HSE run on missing silicon atom with 2 added H near the interface of amorphous SiO2 on amorphous InGaZnO4, 1.8 Å into the amorphous SiO2 from interface 1 (remark: one site in one model; includes a wider rearrangement of the stack; not checked against measurements) finished: BE (positive if bound) vs. 2 separate interstitial H 4.1 Å into a-SiO2, E_F set at the a-InGaZnO4 VBM = 0.10 eV, binding energy relative to 2 separated H interstitials 4.1 Å deep in amorphous SiO2 (positive for binding), with the Fermi level at the a-InGaZnO4 midgap = 2.50 eV